Calculated properties

Compound, Space group, Case, Theory, Adsorption energy of H by HSE06 [eV]
LiBC (lithium borocarbide), #194, "(0001) surface plane, slab: large", the study of adsorption in HSE06 (starting from r²SCAN's structures), 0.39
chalcopyrite ZnSiAs2, I-42d, "(110) surface, slab: large", the study of adsorption in HSE06 (starting from r²SCAN's structures), -0.11